Computed values

Q: What does HSE06+D3 give for SnGeSSe3 in P3m1 ((0001) biaxial strain, ε = +1.6%)?
A: The volume is 24.5 Å³ per atom.

Q: What does MACE-MPA-0+D3(BJ) (machine-learned potential) give for RbKCdO2 in I4mm ((001) biaxial strain, ε = -1.5%)?
A: The volume is 22.9 Å³ per atom.

Q: What does GGA-PBEsol give for PbCdSSe in Cm?
A: The formation energy is -0.50 eV per atom.

Task: estimate the GGA-PBEsol result for AuIn3Sb2Te2 in P-4m2 (remark: without LO-TO splitting).
Answer: highest zone-center phonon frequency 177 cm⁻¹

Task: estimate the r²SCAN result for strontium tungstate (SrWO4) in I41/amd (at the lattice parameters of BaWO4).
Answer: shear modulus (Hill average) 17.18 GPa, Young's modulus (Hill average) 43.07 GPa, elastic constant C11 53.99 GPa, elastic constant C12 4.47 GPa and elastic constant C13 19.45 GPa

Q: What does HSE give for Cu3As2O8 in P-1 (remark: not the ground state)?
A: The computed band gap is 3.34 eV.

Task: estimate the PET-OMat-S (machine-learned potential) result for Ir3PtAl4 in R-3m.
Answer: elastic constant C11 283.7 GPa, elastic constant C12 211.0 GPa, elastic constant C13 139.2 GPa, elastic constant C33 353.6 GPa and elastic constant C44 -33.07 GPa

Q: What does EV93 give for a two-dimensional structure of lanthanum iodide (LaI3) (remark: doubtful)?
A: The mean electron effective mass is 4.52 electron masses.

Task: estimate the HSE result for Ca3CoO in Pm-3m (spins up-up-down).
Answer: net magnetic moment 0.02 μB per atom

Q: What does r2SCAN+D3(BJ) give for ZrMo3S8 in Imm2 ((010) biaxial strain, ε = +1%)?
A: The volume is 19.1 Å³ per atom.

Q: What does HSE give for GdCr2Ge2 in I4/mmm (remark: without LO-TO splitting)?
A: The highest zone-center phonon frequency is 258 cm⁻¹.

Q: What does GGA-PBEsol give for Sr2NiPd in P63/mmc?
A: The net magnetic moment is 0.05 μB per atom.

Q: What does r²SCAN give for GdYO4 in C2/m (C2/m order with 64% unlike pairs)?
A: The net magnetic moment is 1.17 μB per atom.

Q: What does MACE-MPA-0 (machine-learned potential) give for ScRu2BP in Cmcm (at the lattice parameters of YRu2BP)?
A: The shear modulus (Hill average) is 46.29 GPa, the Young's modulus (Hill average) is 125.5 GPa, the Poisson's ratio (Hill average) is 0.356, the longitudinal speed of sound in a polycrystal is 5.710 km/s, the transverse speed of sound in a polycrystal is 2.700 km/s and the elastic Debye temperature is 365.9 K.

Task: estimate the GGA-PBEsol result for MnNiSn in P63/mmc (at the lattice parameters of MnNiGe).
Answer: mean distance to the nearest neighbour 2.404 Å and mean distance from the Sn site to its 11 nearest neighbours 2.547 Å

Q: What does GGA-PBEsol give for Nb2MoIr3Co6 in Pmmm?
A: The longest distance from Nb to its first shell of neighbours is 2.692 Å.

Task: estimate the GGA-PBEsol result for Mg2LaSi2 in P4/mmm.
Answer: density of states within about 0.2 eV of the Fermi level 0.335 states/eV per atom

Q: What does GGA-PBEsol give for ScPtCu2 in P4/mmm?
A: The elastic constant C13 is 125.5 GPa, the elastic constant C33 is 181.0 GPa, the elastic constant C44 is 43.27 GPa, the Poisson's ratio (Hill average) is 0.377, the longitudinal speed of sound in a polycrystal is 4.411 km/s and the transverse speed of sound in a polycrystal is 1.962 km/s.

Q: What does r²SCAN give for MnAl in Pm-3m (+0.8% biaxial strain in the (001) plane)?
A: The net magnetic moment is 1.60 μB per atom.

Q: What does HSE give for cesium hexafluoroscandate (Cs3ScF6) in Fm-3m (at the lattice parameters of Rb3ScF6)?
A: The computed band gap is 8.53 eV.

Task: estimate the GGA-PBEsol result for Ta5NbC3 in P31m.
Answer: density of states within about 0.2 eV of the Fermi level 0.262 states/eV per atom, shear modulus (Hill average) 143.7 GPa, Young's modulus (Hill average) 365.4 GPa, elastic constant C11 484.1 GPa, elastic constant C12 163.9 GPa and elastic constant C13 147.8 GPa

Q: What does r²SCAN give for Li2MgHgN2 in R3m?
A: The volume is 11.7 Å³ per atom.

Task: estimate the PET-MAD-S 1.6+D3(BJ) (machine-learned potential) result for C16H22Br6F2As2Sn in P-1.
Answer: bulk modulus 9 GPa

Task: estimate the r²SCAN result for BaAgAl2 in R-3m.
Answer: formation energy -0.24 eV per atom

Task: estimate the r²SCAN result for Pd5Ni4 in I4/mmm.
Answer: density of states within about 0.2 eV of the Fermi level 1.186 states/eV per atom, spin polarisation near the Fermi level -78.73 % and largest spin moment on one atom 0.952 μB

Q: What does HSE give for CaCuO2 in Cmmm (+1.5% axial strain in the [001] direction)?
A: The volume is 11.9 Å³ per atom.

Q: What does PBEsol+DMFT give for Co4Ni3Cu in P2/m (-1% axial strain in the [010] direction)?
A: The largest lasting moment of a d shell in the paramagnet is 0.986 μB, the largest instantaneous moment of a d shell is 1.650 μB and the mass enhancement of the quasiparticles is 2.367.

Q: What does rVV10 give for C16H24F4CuN2 in C2?
A: The net magnetic moment is 0.02 μB per atom.

Q: What does r²SCAN give for TaRu3 in Pmm2?
A: The density of states within about 0.2 eV of the Fermi level is 0.913 states/eV per atom and the mean Fermi velocity is 3.877 10⁵ m/s.

Task: estimate the revPBE0 result for InB3N4 in Cm.
Answer: computed band gap 2.63 eV

Q: What does r2SCAN+rVV10 give for cubic CaNbO3?
A: The formation energy is -3.03 eV per atom.

Task: estimate the GGA-PBEsol result for BaBiAsO6 in P312.
Answer: static dielectric constant 12.5